Simulation summary

compound  space group  system  theory  remark  surface energy [J/m2]
LiCu2S2  I-42d  (111) surface  DFT-r2SCAN  -  0.46
orthorhombic manganese tetraboride(121) surface  Immm  -  DFT-r2SCAN  -  2.84
orthorhombic Re₆OsIr(100) surface  Pmm2  -  DFT-r2SCAN  -  2.92
rhombohedral Gd₂Ir₃Zn(202̄5) surface  R3̄m  -  DFT-r2SCAN  -  1.68
monoclinic RuAsTe(111̄) surface  P2₁/c  -  DFT-r2SCAN  -  1.20
rhombohedral Y₂MoRu₃(011̄2) surface  R3̄m  -  DFT-r2SCAN  -  2.04
tetragonal PrMo₂Si₂C(001) surface  P4/mmm  -  DFT-r2SCAN  -  1.60
tetragonal Ti₂Pt₂AlSb(110) surface  I4̄2d  -  DFT-PBEsol  -  1.90
tetragonal Sc₂Ni₂SnTe(201) surface  P4̄m2  treated as non-magnetic  r2SCAN+rVV10  may be polar  1.72
Sc2Ge2SeS4  P-3m1  (0001) surface  DFT-r2SCAN  -  0.03
trigonal LiSrAsO₄(112̄0) surface  P31c  -  DFT-r2SCAN  -  0.68
monoclinic Zr₄TiSnO₁₂(100) surface  P2₁  -  DFT-r2SCAN  -  1.35
monoclinic NaCa₃Gd₄Ti₃Ta₄NbO₂₈(100) surface  P2/m  -  DFT-r2SCAN  -  1.28
cubic Na₁₂MgZn₁₂In₄Ge₁₆(100) surface  I4̄3m  -  DFT-r2SCAN  perhaps lowered by a distortion  0.31
CdGa2SnP4  I-42m  (103) surface  r2SCAN+rVV10  -  0.90
cubic Li₃SrTa₄O₁₂(211) surface  Im3̄  -  r2SCAN+rVV10  -  1.55